Computed values

formula	space group	case	theory	remark	result
LuGa3O6	Cm	+1.2% biaxial strain in the (010) plane	DFT-PBE	-	longest distance from Lu to its first shell of neighbours 2.266 Å; strain normal to the (010) plane -0.661 %
monoclinic La2YLuO6	Pm	ε_biax = -1.6% in the (100) plane	DFT-PBE	-	longest distance from Lu to its first shell of neighbours 2.659 Å; strain normal to the (100) plane 1.776 %
orthorhombic LaLuAl2O6	Pmma	-	DFT-PBE	-	longest distance from Lu to its first shell of neighbours 2.337 Å
rhombohedral LuAlO3 (LuAP)	R3c	ε_biax = -0.8% in the (0001) plane	DFT-PBEsol	doubtful	longest distance from Lu to its first shell of neighbours 2.383 Å
LuScSi2O7	C2	-0.75% uniaxial strain along [100]	DFT-PBE	-	longest distance from Lu to its first shell of neighbours 2.309 Å; mean transverse strain 0.242 %
trigonal LuYO3	P3m1	ε_biax = +2% in the (0001) plane	DFT-PBEsol	doubtful	longest distance from Lu to its first shell of neighbours 2.166 Å
orthorhombic LuVHg	Fmm2	ε_biax = -1% in the (010) plane	DFT-PBEsol	-	longest distance from Lu to its first shell of neighbours 3.507 Å; strain normal to the (010) plane 0.481 %
LuCrO3	Pnma	-	DFT-PBEsol	not the ground state	longest distance from Lu to its first shell of neighbours 2.624 Å